HSE06 ΔSCF on r²SCAN+rVV10 geometries gives a C atom (in C10H15Sr; bonded to 3 H and C; one of 5 alike) of reacted Sr(C5Me5)2 (split into C10H15Sr (on O) and C10H16 (with H from the slab, with no bond to the surface)) on α-cristobalite SiO2(101) with 4.9 single silanols per nm² (coverage 0.61 per nm²) (remark: its lab check passed, but had no case like this; other products may be lower) a C 1s binding energy (referenced to the vacuum level of the adsorbate-free surface, calibrated to one measured line) of 289.73 eV. r²SCAN ΔSCF on r²SCAN+rVV10 geometries gives a C atom (bonded to H, 2 C and Co; one of 5 alike) of intact adsorbed CoCp(CO)2 on bare monoclinic HfO2(001) (coverage 0.95 per nm²) (remark: its lab check passed, but had no case like this; the surface is metastable, as it has a lower form; a bond of the surface opens; less sure, as electrons probably drifted into a level that the hole pulls down) a C 1s binding energy (referenced to the vacuum level of the adsorbate-free surface, calibrated to one measured line) of 289.98 eV.